Computed values

According to LDA, Bi2Te3 (R-3m) (remark: doubtful: the gap is so narrow that the bands may be inverted) has a conduction-band effective mass of 0.08 m0. As measured, Bi2Te3 (R-3m) has an electron mass of 0.58 m_e (tetradymite, density-of-states).
According to HSE06@PBE, a (100) film of Al2O3 (about 12 Å thick) has a VBM depth below vacuum of 8.28 eV.